Simulation summary

Calculations on the Ptᵢ defect in α-As₂Te₃ with r2SCAN+rVV10 yield a distance between Pt and its nearest neighbor Te in the +4 charge state of 2.70 angstrom, a distance between Pt and its nearest neighbor As in the +3 charge state of 2.46 angstrom, a distance between Pt and its nearest neighbor As in the +2 charge state of 2.47 angstrom and a distance between Pt and its nearest neighbor As in the 0 charge state of 2.47 angstrom.